Calculated properties

Task: estimate the r2SCAN+rVV10 result for a surface N atom (bonded to 2 Si, and to Al of the adsorbate; 1.4 Å below the adsorbate-free surface's top heavy atom) beside the adsorbed product of the step N-AlMe2* + NH3 → N-AlMe(NH2)* + CH4 (earlier: AlMe3 monomer binds at N-H and loses Me as CH4) on (0001) face of beta-Si3N4 bearing 6.0 NH2 and 6.0 NH species per square nanometre (coverage 0.67 per nm²) (remark: the product may have lower forms).
Answer: bond distance R(N–Si) 1.70 Å and d(N–Al_ads) 1.88 Å

Task: estimate the PBEsol at r2SCAN's lattice result for Cl on C's site next to interstitial N in 4H-SiC (space group P63mc) (4H polytype, charge -1, Cs symmetry) (remark: further local modes may be missing).
Answer: shortest N–Si bond length at the defect 1.771 Å

Task: estimate the RPBE at r2SCAN's lattice result for N on O's site in HfSiO4 (space group I41/amd) (charge -1, Cs symmetry).
Answer: N–Si bond length at the defect 1.646 Å

Task: estimate the hybrid DFT (HSE06) result for the N–Si complex (NGe–SiGe) in germanium (at the measured lattice, charge +1, C3v symmetry).
Answer: d(N–Si) at the defect (64-atom host supercell, 1 k-point) 1.917 Å

Q: What does RPBE at r2SCAN's lattice give for the C–N complex (C_{Si}–N_{i}) in silicon (charge +1, Cs symmetry)?
A: The smallest bond length r(N–Si) at the defect centre (64-site cell, one-point Brillouin-zone sampling) is 1.711 Å and the smallest bond length r(C–Si) at the defect centre (64-site cell, one-point Brillouin-zone sampling) is 1.880 Å.